First-principles data

PBEsol predicts that Au2S2SiTe2Zn [#5] has an energy of formation of -0.20 eV/atom. PBEsol gives LiPb2RbS3 [#8] an energy of formation of -0.79 eV/atom. PBEsol gives Sc3InN4 [Pm-3m] (+2% biaxial strain in the (001) plane) a lowest optical phonon at the zone centre (negative if imaginary) of 143.8 cm⁻¹. AK13 gives Cd4O5Zn [#160] an onset of strong absorption (10 per μm) of 2.576 eV, a reflectance at 589 nm of 12.15 %, a refractive index at 589 nm of 1.977, an extinction coefficient at 589 nm of 0.372, a refractive index at 193 nm of 1.718 and an extinction coefficient at 193 nm of 0.533. MACE-MPA-0 (machine-learned potential) gives Ni4Sn3Ti [#139] an elastic constant C11 of 164.8 GPa, an elastic constant C12 of 94.91 GPa, an elastic constant C13 of 98.69 GPa, an elastic constant C33 of 127.1 GPa and an elastic constant C44 of -28.78 GPa. MS-B86bl predicts that CoNi2PdSi4 [#6] has a calculated band gap of 0.00 eV. MACE-MPA-0 (machine-learned potential) gives LaS2Tl [#74] a shear modulus (Hill average) of 18.37 GPa, a Young's modulus (Hill average) of 48.42 GPa, a highest zone-centre vibration of the computed cell of 254.3 cm⁻¹, an energy relative to the R-3m order of 120.7 meV/atom, a Poisson's ratio (Hill average) of 0.318 and a longitudinal speed of sound in a polycrystal of 3.394 km/s. BEEF-vdW predicts that BCo2Fe [#62] has a net moment of 1.21 μB/atom.